{"formula": "4H-SiC", "sg": "P63mc, no. 186", "case": "point defect Nb_Si, 1×10²⁰ cm⁻³ defects of charge +1 on quasi-cubic Si sites of the 4H lattice, mean over crystal directions, ignoring scattering by free carriers", "xc": "PBEsol (partly with r²SCAN force constants) + T-matrix and Boltzmann transport", "remark": "the same calculation in r2SCAN missed its lab check on dopants that give free carriers; the defect's scattering is probably a little low; from a small supercell, whose images affect the defect strongly", "decrease in the lattice contribution to the thermal conductivity at 300 K [%]": 63, "excess thermal resistivity at 300 K [m K/kW]": 3.9}
{"formula": "monoclinic HfO2", "sg": "P21/c", "case": "interstitial H, net spin 1 μB at charge 0 and 0 μB at charge -1", "xc": "r²SCAN + one-dimensional multiphonon theory with HSE06 coupling", "remark": "one charge is never the lowest (negative U); depends on where the coupling is taken; such values missed their lab check badly, and real capture can be far faster", "electron capture cross-section σn at 300 K via direct multiphonon emission, defect charge q = 0 before capture [cm²]": 5.2e-16}
{"formula": "amorphous In-Ga-Zn oxide (In:Ga:Zn = 2:2:1)", "case": "28 In atoms, defect-free, quenched sample 7", "xc": "LAK on r²SCAN geometries", "remark": "such values missed their lab check, which had only other elements; a learned potential made the glass", "¹¹⁵In C_Q magnitude averaged over all sites [MHz]": 220, "mean abs(C_Q) of ¹¹⁵In (9 sites, In–O CN = 5) [MHz]": 292, "mean abs(C_Q) of ¹¹⁵In (18 sites, In–O CN = 6) [MHz]": 179}
{"formula": "α-cristobalite SiO2(101) with 4.9 single silanols per nm²", "case": "Hf atom (in HfI3; bonded to 3 I, and to 2 O of the surface) of the adsorbed product of the step O-H* + HfI4 → O-HfI3* + HI, coverage 0.61 per nm²", "xc": "r²SCAN ΔSCF on r²SCAN+rVV10 geometries", "remark": "not checked against measurements; the product may have lower forms; less sure for a transition metal in a compound", "Hf 4f7/2 chemical shift referenced to the hafnium atom bonded to 4 I in the free HfI4 molecule [eV]": -0.44, "ΔBE_initial(Hf 4f7/2) vs. Hf bonded to 4 I in HfI4(g) [eV]": -0.16, "electronic relaxation part of the hafnium 4f7/2 XPS shift, referenced to Hf attached to 4 I in HfI4 vapour [eV]": -0.28}
{"formula": "two-atom system of uncharged Ti and Ni in free space", "case": "lowest electronic state identified", "xc": "scalar-relativistic r²SCAN", "energy of the second-lowest electron configuration found relative to the lowest at r = 0.2 Å [eV]": 0.39, "energy of the second-lowest electron configuration found relative to the lowest at r = 0.25 Å [eV]": 0.42, "energy of the second-lowest electron configuration found relative to the lowest at r = 0.3 Å [eV]": 0.37, "energy of the second-lowest electron configuration found relative to the lowest at r = 0.35 Å [eV]": 0.23, "energy of the second-lowest electron configuration found relative to the lowest at r = 0.45 Å [eV]": 0.66, "energy of the second-lowest electron configuration found relative to the lowest at r = 0.8 Å [eV]": 0.46}
{"formula": "Rh(111) (one adatom)", "case": "added Rh atom (originally bonded to 3 Rh) carrying 2 Cl and 1 PMe3, lateral cell area of 1.55 nm²", "xc": "r²SCAN+rVV10", "remark": "a state may be metastable; its electronic state is in doubt; r2SCAN+rVV10's magnetism here may be an artefact", "atoms-in-molecules (AIM) Bader charge of Rh [e]": 0.26, "Q_Bader(ligands, total) [e]": -0.47, "outward displacement Δz of the rhodium atom [angstrom]": 0.41, "bond length from the Rh atom to its nearest bonded surface atom [angstrom]": 2.55, "number of remaining Rh–surface bonds": 2}
{"formula": "the Zr adatom on Al/Zr-terminated CrB-type ZrAl(001)", "case": "ideal cut", "xc": "GGA-PBEsol", "remark": "the same calculation in r2SCAN missed its lab check on pure metals' adatoms; its lowest form is Zr on Al's site plus Al adatom; this ideal face wouldn't be stable in equilibrium", "migration barrier parallel to [100] [eV]": 1.75, "E‡ for migration parallel to [100], relative to the unreconstructed defect configuration [eV]": 0.68}
{"formula": "w-AlN:Gd with Gd at 8.33% of cation sites", "case": "cell and ions relaxed to zero stress, one Al44Gd4N48 SQS cell, single ferroelectric domain", "xc": "r²SCAN+rVV10", "remark": "not checked against measurements", "second-order elastic constant C11 [GPa]": 354, "second-order elastic constant C12 [GPa]": 140, "second-order elastic constant C13 [GPa]": 114, "second-order elastic constant C33 [GPa]": 334, "second-order elastic constant C44 [GPa]": 107}
{"formula": "clean (110) surface of NiAl", "case": "C atom (bonded to H and 2 C, and to Ni of the surface) of intact adsorbed MgCp2, at a coverage of 1.08/nm²", "xc": "r²SCAN ΔSCF on r²SCAN+rVV10 geometries", "remark": "not checked against measurements; partly dissociated, with a bond stretched by over 18%", "core-level C 1s binding-energy shift (relative to C bonded to H, 2 C and Mg in gaseous MgCp2, after adding the adsorbate-free surface's work function) [eV]": -1.13, "initial-state part of the C 1s shift (relative to C bonded to H, 2 C and Mg in gaseous MgCp2, after adding the adsorbate-free surface's work function) [eV]": 1.45, "final-state (screening) part of the C 1s shift (relative to C bonded to H, 2 C and Mg in gaseous MgCp2, after adding the adsorbate-free surface's work function) [eV]": -2.58}
{"formula": "CNH2 adsorbate on Ru(10-11)", "xc": "optB88-vdW//rev-vdW-DF2", "remark": "the same calculation in rev-vdW-DF2 missed its lab check", "E_form (ref. CH4(g), NH3(g), H2(g)) [eV]": 0.35}
{"formula": "low-density a-InGaZnO4 model with ρ = 4.75 g·cm⁻³", "case": "O atom (bonded to 1 Ga and 2 Zn at 1.80 to 2.01 Å), quenched, defect-free, sample ID 6", "xc": "LAK on r²SCAN geometries", "remark": "such values missed their lab check; a learned potential made the glass", "¹⁷O quadrupole coupling C_Q (eQV_zz/h) [MHz]": 3.78}
{"formula": "reaction ReH3(g) → ReH2(g) + H(g)", "xc": "r²SCAN-D4//ωB97X-D3(BJ)", "remark": "not checked against measurements; a ground state's spin is unsure", "bond dissociation energy at 0 K [eV]": 2.72}
{"formula": "gaseous ZrHF2", "case": "name: difluorohydridozirconium", "xc": "binary-encounter-Bethe (BEB) theory on Hartree-Fock orbitals with an ωB97M-V threshold", "remark": "not checked against measurements; Hartree-Fock's electronic state may differ from DFT's", "total electron-impact ionization cross section at 70 eV [Å²]": 6.26, "total electron-impact ionization cross section at 100 eV [Å²]": 6.39, "total electron-impact ionization cross section at 200 eV [Å²]": 5.50, "total electron-impact ionization cross section at 500 eV [Å²]": 3.48, "total electron-impact ionization cross section at 1000 eV [Å²]": 2.18}
{"formula": "S on Mo's site in free-standing monolayer MoSSe (Janus 2H)", "xc": "HSE", "remark": "such values missed their lab check", "(+1/0) defect level above the top of the valence band [eV]": 0.28, "(+1/0) defect level below the bottom of the conduction band [eV]": 1.82, "vacuum-aligned ε(+1/0) [eV]": -5.78, "(0/−1) defect level above the top of the valence band [eV]": 1.40, "(0/−1) defect level below the bottom of the conduction band [eV]": 0.71, "vacuum-aligned ε(0/-1) [eV]": -4.67}
{"formula": "two-atom system of uncharged Ti and Pb in free space", "case": "lowest electronic state obtained, classical binary collision, repulsive part of the potential only, energy in the centre-of-mass frame", "xc": "scalar-relativistic ωB97M-V", "remark": "not checked against measurements", "σMT(E = 100 eV) [Å²]": 4.96, "σMT(E = 300 eV) [Å²]": 3.03, "σMT(E = 1000 eV) [Å²]": 1.63, "σMT(E = 3000 eV) [Å²]": 0.869}
{"formula": "tetragonal YPt2Si2", "sg": "P4/nmm, no. 129", "case": "r²SCAN geometry", "xc": "r²SCAN with spin–orbit coupling + Boltzmann transport with a constant relaxation time", "remark": "the same calculation in r2SCAN missed its lab check on Hall coefficients for a constant mean free path", "295 K ordinary Hall coeff. (low field, B along a, − for electrons, + for holes) [×10⁻¹⁰ m³/C]": 1.32, "RH (ordinary, B → 0, B ∥ c, T = 295 K, negative if electron-like) [×10⁻¹⁰ m³/C]": 0.131, "direction-averaged initial slope dρ_H/dB of the ordinary Hall resistivity at 295 K (negative if electron-like) [×10⁻¹⁰ m³/C]": 0.921}